First-principles data

Formula & Case & Method & Remark & Result \\
\hline
a free-standing (011) film of 8 cation layers cut from polar orthorhombic (Pca21) Hf0.5Zr0.5O2 & polar axis c, Hf and Zr in alternate planes, with 3 NH3 taken up on each face per 37 Å² cell & r2SCAN+rVV10 & not checked against measurements & mean cation Bader charge in cation layer 1 (counted from the polarization's positive face) 2.61 e; mean cation Bader charge in cation layer 2 (counted from the polarization's positive face) 2.66 e; mean cation Bader charge in cation layer 3 (counted from the polarization's positive face) 2.66 e; mean cation Bader charge in cation layer 4 (counted from the polarization's positive face) 2.67 e; mean cation Bader charge in cation layer 5 (counted from the polarization's positive face) 2.67 e; mean cation Bader charge in cation layer 6 (counted from the polarization's positive face) 2.67 e \\
slab model of the antipolar orthorhombic Pbca ZrO$_{2}$ (211) surface (free-standing, 5 cation layers) & indexed on a 10.1 × 5.3 × 5.1 Å cell, with 8 H2O taken up on each face per 91 Å² cell & r2SCAN+rVV10 & not checked against measurements & mean cation Bader charge in cation layer 1 (counted from the surface, mean of both faces) 2.68 e; mean cation Bader charge in cation layer 2 (counted from the surface, mean of both faces) 2.68 e; mean cation Bader charge in cation layer 3 (counted from the surface, mean of both faces) 2.68 e \\
vacuum-separated HfO$_{2}$ (111) slab containing 8 cation planes and constructed from the cubic structure (space group Fm-3m) & bare, held to its symmetry & r2SCAN+rVV10 & not checked against measurements; keeps its phase only while its symmetry is held & mean cation Bader charge in cation layer 1 (counted from the surface, mean of both faces) 2.68 e; mean cation Bader charge in cation layer 2 (counted from the surface, mean of both faces) 2.70 e; mean cation Bader charge in cation layer 3 (counted from the surface, mean of both faces) 2.70 e; mean cation Bader charge in cation layer 4 (counted from the surface, mean of both faces) 2.70 e \\